1. cubic SrHfO3 (space group Pm-3m, no. 221): PET-OMAD-S (machine-learned potential) B0 168 GPa
2. CuO (space group Fm-3m): GGA-PBEsol B0 207 GPa
3. ordered Nb0.5Ta0.5Si (space group P4/mmm, no. 123), on the lattice of HfTaSi2: GGA-PBEsol B0 134 GPa
4. hafnium niobium titanium carbide Hf2Nb2TiC5 (space group R3m, no. 160): SevenNet-l3i5 (machine-learned potential) B0 259 GPa
5. In3GaN4 (space group P3m1): SevenNet-l3i5 (machine-learned potential) B0 133 GPa
6. rutile WO2: GGA-PBE B0 289 GPa
7. calcium aluminum tantalum oxide Ca2AlTaO6 (space group P4/mmm, no. 123): GGA-PBEsol B0 189 GPa
8. ordered InTe0.5S0.5 (space group R-3m, no. 166): MACE-MPA-0 (machine-learned potential) B0 33 GPa
9. intermetallic Cu3Mn (space group Pmmm, no. 47): MACE-MPA-0 (machine-learned potential) (remark: not the ground state) B0 126 GPa
10. B20 RuSi: DFT-LDA B0 237 GPa
11. hafnium tantalum carbide HfTaC2 (space group P4/mmm, no. 123): GGA-PBE B0 283 GPa
12. BaHgFeAs2 (space group F222): PET-OMat-S (machine-learned potential) B0 47 GPa
13. YLuO3 (space group P3m1): MACE-MPA-0 (machine-learned potential) B0 155 GPa
14. Pd (space group Fm-3m, no. 225): GFN1-xTB (tight binding) B0 150 GPa [measured: bulk modulus 180.8 GPa (298 K, isothermal)]
15. CsCl-type CuPd: PET-OMAD-S (machine-learned potential) B0 168 GPa
16. LuInSi2O7 (space group C2, no. 5): GGA-PBEsol B0 154 GPa
17. HgCu7S6Te2 (space group P3m1, no. 156): SevenNet-0 (machine-learned potential) B0 72 GPa
18. MnFePt6 (space group Fm-3m): GGA-PBE B0 221 GPa
19. platinum palladium nickel silicide PtPd2NiSi4 (space group Pm, no. 6): MACE-MPA-0 (machine-learned potential) B0 158 GPa
20. wurtzite BAs: DFT-LDA B0 149 GPa [measured: BAs (cubic, F-43m): bulk modulus 148 GPa]
21. α-Al: SevenNet-0 (machine-learned potential) B0 81 GPa [measured: bulk modulus 70 GPa (approximate)]
22. calcium copper sulfide CaCuS2 (space group P4/mmm, no. 123): r²SCAN B0 68 GPa
23. intermetallic Au2CuInSn (space group P3m1, no. 156): PET-OMAD-S (machine-learned potential) B0 91 GPa
24. intermetallic Li2InHg (space group Fm-3m, no. 225), at 2 GPa: GGA-PBEsol B0 48 GPa